Calculated properties

PBEsol on HSE06 bands run on beta-Si3N4, holes (remark: The power factor isn't converged with the carriers' mesh of wavevectors) finished: 300 K drift mobility = 130 cm²/Vs, weighted carrier mobility at room temperature = 270 cm²/Vs, diffusivity at room temperature = 3.4 cm²/s, momentum scattering time (300 K) = 75 fs, acoustic-phonon resistivity share ρac/ρ to the nearest 5% = 5, 300 K effective mass for conductivity calculations = 1.0 m_0